First-principles data

crystal, symmetry, system, method, remark, result
Mg2GaAl3O8, R3m, "N substituting for O (next to 3 Al and 1 Mg), 1 in 32", vdW-DF2, -, computed widest gap near the Fermi level 2.366 eV; computed gap between filled and empty levels 0.645 eV
Ba2ZnSi2O7, C2/c, "H_O defect (site 4 of 4), site fraction 1/14", PBEsol, -, computed widest gap near the Fermi level 3.186 eV; computed gap between filled and empty levels 0.603 eV
Mg2Pt4AlSi3, P-4m2, "neutral Al_Mg defect, 40-atom supercell, elemental reference states", r2SCAN+SOC, doubtful: it includes the strain energy of another functional's geometry, formation energy 1.15 eV
WNi3Zn2, P4/mmm, "(110)-oriented surface, 7.5 Å thick film", r2SCAN, -, computed band gap 0.00 eV
FrPbF3, R3c, "In_Pb defect, site fraction 1/6", SCAN, -, computed widest gap near the Fermi level 2.094 eV; computed gap between filled and empty levels 0.496 eV
ZrGe, Pnma, "(001)-oriented surface, 13.4 Å thick film", PBEsol, -, surface energy 1.60 J/m²
UB2O6, -, "neutral V_O defect (next to 1 U) in a sheet, supercell size: 27 atoms", HSE06, -, computed gap between filled and empty levels 1.084 eV; largest spin moment on one atom 1.287 μB
Cu3N, Pm-3m, "Sc substituting for Cu, 1 in 24", PBEsol, "doubtful: the moment doesn't fit the electron count, so bands are partly filled on this k-mesh", net spin moment of the cell 0.592 μB; largest spin moment on one atom 0.071 μB